Computed values

DFT-HSE06 gives the (010) surface of HfNb2Sn [P21/m] (3.6 Å film) (remark: doubtful: it includes the strain energy of another functional's geometry) a surface energy of 2.05 J/m².

DFT-PBEsol predicts that the (100) face of tetragonal PdErAsP [P4/nmm, #129] (3.9 Å thick) has a surface energy of 1.02 J/m².